Computed values

r2SCAN+D3(BJ) predicts that ZrTe2 (space group R-3m) (-2.4% uniaxial strain along [11-20]) has an average DOS within approximately ±0.2 eV of the Fermi level of 0.238 states/eV per atom, a Fermi-surface average of vF of 4.682 10⁵ m/s, an elastic strain energy of 3.966 meV per atom and an axial stress under uniaxial loading (tensile positive) of -1.558 GPa. LAK gives YNi2GeP (space group I4mm) (on the lattice of YRu2GeP) an average DOS within approximately ±0.2 eV of the Fermi level of 0.438 states/eV per atom. N12 predicts that W2Pt (space group I4/mcm) has an average DOS within approximately ±0.2 eV of the Fermi level of 0.654 states/eV per atom. PBEsol gives HfTaPt₄ (space group Pmmm) an average DOS within approximately ±0.2 eV of the Fermi level of 0.310 states/eV per atom, a Hill shear modulus of 80.68 GPa, a modulus of elasticity (Hill average) of 218.2 GPa, a Poisson's ratio (Voigt–Reuss–Hill average) of 0.352, a longitudinal wave velocity of the polycrystalline aggregate of 4.281 km/s and a polycrystalline shear wave velocity of 2.046 km/s. HSE12s gives Nb4AsP3 (space group C2) (+1.5% biaxial strain in the (001) plane) an average DOS within approximately ±0.2 eV of the Fermi level of 0.089 states/eV per atom, an elastic strain energy of 10.08 meV per atom and a mean in-plane stress (negative in compression) of 6.513 GPa. HSE06 predicts that CoPd₂In₂ (space group P3m1) has an average DOS within approximately ±0.2 eV of the Fermi level of 0.363 states/eV per atom, a spin polarization P close to the Fermi level of -6.81 % and a highest spin moment of any atom of 2.036 μB. optB88-vdW predicts that NaCu₂ (space group Fd3̄m) has an average DOS within approximately ±0.2 eV of the Fermi level of 0.285 states/eV per atom. LDA gives RuSF (space group P3m1) an average DOS within approximately ±0.2 eV of the Fermi level of 1.105 states/eV per atom, a Fermi-surface average of vF of 1.343 10⁵ m/s, a spin polarization P close to the Fermi level of -5.17 % and a highest spin moment of any atom of 0.094 μB. LDA predicts that CuGePSe (space group R3m) has an average DOS within approximately ±0.2 eV of the Fermi level of 0.173 states/eV per atom and a Fermi-surface average of vF of 4.271 10⁵ m/s. LDA gives ScZn₅ (space group F4̄3m) (on the lattice of ScCu5) an average DOS within approximately ±0.2 eV of the Fermi level of 0.361 states/eV per atom. r²SCAN gives Si3C (space group P-3m1) (+3% uniaxial strain along [11-20], other dimensions held) an average DOS within approximately ±0.2 eV of the Fermi level of 0.136 states/eV per atom, an elastic strain energy of 7.851 meV per atom and an axial stress under uniaxial loading (tensile positive) of 5.642 GPa. r²SCAN predicts that Pd₈Te (space group I4/mmm) (+2% uniaxial strain along [001]) has an average DOS within approximately ±0.2 eV of the Fermi level of 0.959 states/eV per atom, an elastic strain energy of 1.105 meV per atom and an axial stress under uniaxial loading (tensile positive) of 1.363 GPa. HSE06 gives AgInAu₂Sn₂ (space group R3m) an average DOS within approximately ±0.2 eV of the Fermi level of 0.279 states/eV per atom. r²SCAN predicts that TaNiCu2 (space group P4mm) has an average DOS within approximately ±0.2 eV of the Fermi level of 0.506 states/eV per atom and a Fermi-surface average of vF of 4.602 10⁵ m/s. LDA predicts that TiZrTaSe₆ (space group P3m1) (+1.5% biaxial strain in the (0001) plane, other dimensions held) has an average DOS within approximately ±0.2 eV of the Fermi level of 0.426 states/eV per atom, an elastic strain energy of 4.520 meV per atom and a mean in-plane stress (negative in compression) of 2.263 GPa. HISS predicts that Fe2PtPd (space group P4/mmm) (+0.8% biaxial strain in the (001) plane) (remark: doubtful: it relaxed to a cell whose proportions differ from the given one's by over 8%) has an average DOS within approximately ±0.2 eV of the Fermi level of 0.270 states/eV per atom, a spin polarization P close to the Fermi level of -43.70 %, a highest spin moment of any atom of 3.594 μB, an elastic strain energy of 0.786 meV per atom and a mean in-plane stress (negative in compression) of 1.336 GPa. LDA gives MgYCu2 (space group P4/mmm) (on the lattice of MgScCu2) an average DOS within approximately ±0.2 eV of the Fermi level of 0.528 states/eV per atom and a Fermi-surface average of vF of 5.683 10⁵ m/s. HISS predicts that Hf₂ZrCuN (space group P4/mmm) has an average DOS within approximately ±0.2 eV of the Fermi level of 0.307 states/eV per atom. LDA gives antiperovskite La3InO (space group Pm-3m) (+2.25% uniaxial strain along [110], other dimensions held) an average DOS within approximately ±0.2 eV of the Fermi level of 0.672 states/eV per atom. optB86b-vdW predicts that BaCu₂InS₄ (space group I4̄2m) has an average DOS within approximately ±0.2 eV of the Fermi level of 0.420 states/eV per atom. r²SCAN gives EuRhGa (space group P4/nmm) an average DOS within approximately ±0.2 eV of the Fermi level of 0.970 states/eV per atom, a spin polarization P close to the Fermi level of 82.02 %, a Hill shear modulus of 29.85 GPa, a modulus of elasticity (Hill average) of 75.62 GPa, a C11 of 108.3 GPa and a C12 of 43.85 GPa. PBEsol predicts that TiVB4 (space group Immm) has an average DOS within approximately ±0.2 eV of the Fermi level of 0.297 states/eV per atom, a Hill shear modulus of 265.8 GPa, a modulus of elasticity (Hill average) of 606.5 GPa, a directionally averaged bare plasma frequency of 5.363 eV, a ρ0λ averaged over transport directions of 9.887 10⁻¹⁶ Ω m² and a Poisson's ratio (Voigt–Reuss–Hill average) of 0.141. HSE06 gives CaLa₂Ru (space group R3̄m) an average DOS within approximately ±0.2 eV of the Fermi level of 0.569 states/eV per atom, a Fermi-surface average of vF of 2.934 10⁵ m/s, a Hill shear modulus of 11.45 GPa, a modulus of elasticity (Hill average) of 29.74 GPa, a C11 of 54.28 GPa and a C12 of 18.58 GPa. HSEsol predicts that BaMgPdCd (space group R3m) has an average DOS within approximately ±0.2 eV of the Fermi level of 0.525 states/eV per atom, a Fermi-surface average of vF of 6.027 10⁵ m/s, a Hill shear modulus of 14.47 GPa, a modulus of elasticity (Hill average) of 38.33 GPa, a C11 of 71.64 GPa and a C12 of 36.61 GPa. LDA predicts that Ge3S4Se2 (space group P3m1) has an average DOS within approximately ±0.2 eV of the Fermi level of 0.155 states/eV per atom. LDA gives cobalt monoboride (space group P6₃/mmc) an average DOS within approximately ±0.2 eV of the Fermi level of 0.194 states/eV per atom and a Fermi-surface average of vF of 5.386 10⁵ m/s. PBEsol predicts that Zn2LaS3 (space group P-3m1) has an average DOS within approximately ±0.2 eV of the Fermi level of 0.317 states/eV per atom, a Hill shear modulus of 34.39 GPa, a modulus of elasticity (Hill average) of 90.60 GPa, a C11 of 116.7 GPa, a C12 of 58.63 GPa and a C13 of 60.51 GPa. TM predicts that Hf₂NbSe₂Te₄ (space group P3m1) has an average DOS within approximately ±0.2 eV of the Fermi level of 0.402 states/eV per atom. PBEsol+SOC predicts that Hf₂VC (space group P6₃/mmc) has an average DOS within approximately ±0.2 eV of the Fermi level of 0.980 states/eV per atom, a highest spin moment of any atom of 1.086 μB and a magnitude of the largest atomic orbital magnetic moment of 0.052 μB. HSE06 gives Mg₂AgAu₄ (space group I4/mmm) an average DOS within approximately ±0.2 eV of the Fermi level of 0.298 states/eV per atom. r2SCAN+D3(BJ) gives PdNO₂Br₆ (space group Cmmm) (at 1.5 GPa) an average DOS within approximately ±0.2 eV of the Fermi level of 0.737 states/eV per atom. optB88-vdW gives TaNi₅ (space group F4̄3m) an average DOS within approximately ±0.2 eV of the Fermi level of 0.733 states/eV per atom.